Computed values

crystal; system; method; maximum attractive force on the departing SiCl3 [eV/Å]; upward displacement of the SiCl3 at maximum restoring force [Å]; angle between the SiCl3 velocity and the surface normal at the moment of escape [°]; parallel kinetic energy E∥ of SiCl3 on clearing the surface [eV]; KE_rot + KE_vib of SiCl3 as it clears the surface [eV]; kinetic energy of the substrate when the SiCl3 group clears the surface [eV]
9.7 nm⁻² geminal-silanol α-quartz SiO2(0001) modified by Cl replacement of OH at 9.7 nm⁻²; recoil ejection of SiCl3 from the surface, single trajectory, recoil energy 15.58 eV, whole SiCl3 group kicked along the outward surface normal, 1 Si–O bond to the surface, group's Si atom 1.94 Å below the topmost atom, 1.44 nm² cell, 0 K; r2SCAN molecular dynamics; 6.39; 1.45; 32; 0.35; 0.88; 4.84